{"formula": "beta-Si3N4", "case": "complex of Si-site C and Si-site P (CSi–PSi), charge 0, spin 1/2, about C1 symmetry, nucleus: N with 1 C at 1.44 Å and 2 Si at 1.75 to 1.76 Å, 1.44 Å from the atom with the most spin", "xc": "r2SCAN on HSE06 geometries", "remark": "in a test radical the isotropic part was over 25% off the all-electron value", "¹⁴N isotropic hyperfine coupling constant [MHz]": -0.31, "b(¹⁴N) in A∥ = a + 2b [MHz]": 3.00}